A sheet of VSeTe was studied in HSE03 (remark: doubtful: the run may have ended in a false, metastable or unconverged electronic or spin state), where its net magnetic moment equals 0.35 μB/atom.